First-principles data

| Crystal | Symmetry | System | Theory | Theoretical Eg^dir [eV] |
|---|---|---|---|---|
| TiWO5 | Pmm2 | on the lattice of HfWO5 | DFT-LDA | 1.450 |
| AgInI2 | I4/mcm, #140 | -1% biaxial strain in the (110) plane | GGA-PBEsol | 0.321 |
| LiCH3O3 | Pna21 | at 1 GPa | PBE+D3 | 5.330 |
| PbCdTe2 | P3m1 | at 1.5 GPa | GGA-PBE | 1.292 |